MgCdZn4O6 (space group P3m1)
functional: SevenNet-l3i5 (machine-learned potential)
second-order elastic constant C44: 29.39 GPa
ν_H: 0.369